Calculated properties

formula	space group	method	remark	formation energy [eV/atom]
orthorhombic Cu1 Ga4 Mn1 Sc2	Amm2	DFT-LDA	doubtful: it includes the strain energy of another functional's geometry	-0.45
trigonal Hf1 S1 Se5 Zr2	P3m1	rev-vdW-DF2	-	-1.42